Computed values

2H-MoSe2 (P63/mmc), Sc on Mo's site | HSE06 (remark: less sure for a partly filled d or f shell; not checked against measurements) | acceptor ionization energy (0/−): 0.28 eV | E_c − ε(0/−): 1.13 eV | ε(−/2−) − E_v: 0.81 eV | E_c − ε(−/2−): 0.61 eV
A-type La2O3, Hf incorporated on the La sublattice next to Hf incorporated on the La sublattice, charge +1, spin 1/2, about C1 symmetry, nucleus: O with 1 Hf at 2.05 Å and 3 La at 2.39 to 2.46 Å, 2.05 Å from the atom with the most spin, mean of 2 alike | r²SCAN on HSE06 geometries (remark: this charge is never the stable one; in a test radical the isotropic part was over 25% off the all-electron value) | ¹⁷O hyperfine coupling (A_xx + A_yy + A_zz)/3: -6.11 MHz | anisotropic ¹⁷O hyperfine coupling constant b (A∥ = a + 2b): -4.54 MHz
CHOH adsorbed on Mo(110) precovered with 1.1 PhMe per nm², 1.75 nm² cell | rev-vdW-DF2 | smallest bond length between C of the adsorbate and Mo of the surface: 2.14 Å | smallest bond length between H of the adsorbate and Mo of the surface: 1.92 Å | C–H bond length in the adsorbate: 1.24 Å | C–O bond length in the adsorbate: 1.41 Å | O–H bond length in the adsorbate: 0.98 Å
hydroxylated α-Al2O3(0001) surface with 5.1 terminal and 5.1 bridging OH groups per nm², C atom (bonded to H and 2 C) of intact adsorbed acetylacetone (enol), coverage 0.73 per nm² | PBEsol ΔSCF on r²SCAN+rVV10 geometries (remark: a bond of the surface opens) | E_B(C 1s) (adsorbate-free surface E_vac = 0, calibrated to one experimental line): 290.87 eV
O vacancy near the interface of orthorhombic Hf0.5Zr0.5O2(100) on amorphous Al2O3, 0.1 Å into the orthorhombic Hf0.5Zr0.5O2 from interface 2, total charge +1, reaction: H in the O vacancy → the vacancy + H on a nearby anion | r²SCAN + harmonic transition-state theory (remark: one path at one site in one model; the reactants have a lower arrangement; only H's modes are counted, with one too many at the saddle; no tunnelling; not checked against measurements) | k_H/k_D for the forward reaction at 125 °C: 1.0 | k_H/k_D for the forward reaction at 400 °C: 1.0
regular Si-Si bond near the interface of SiO2 on relaxed Si0.25Ge0.75(001), 0.7 Å into the Si0.25Ge0.75 from interface 2, total charge 0, reaction: Si-Si + NH3 → Si-NH2 + H-Si | HISS (remark: one path at one site in one model; an end point may not be fully relaxed; not checked against measurements) | final-state energy relative to the isolated neutral site and gas-phase NH3: 0.40 eV
interstitial F in the subsurface of Si-terminated IrSi(011), axes b < a < c, the most weakly bound atom of an adsorbed layer of 5.1 F atoms/nm² (4 per cell), with the others left on the surface, most stable site 2.15 to 4.3 Å deep | RPBE on rescaled rev-vdW-DF2 geometries (remark: the same calculation in rev-vdW-DF2 missed its lab check on pure metals; a whole plane shifted sideways, so it may depend on the slab's size) | relative energy vs. surface F: 4.81 eV
gas-phase protolytic ligand exchange between VCl4 and CH3CH(CH3)OH forming V(CH3CH(CH3)O)Cl3 and HCl | PBE0-D3(BJ)//ωB97X-D3(BJ) (remark: the same calculation in ωB97M-V missed its lab check on activation energies) | enthalpy barrier at 298 K with respect to the free reactants on the doublet potential energy surface: -0.5 kJ mol⁻¹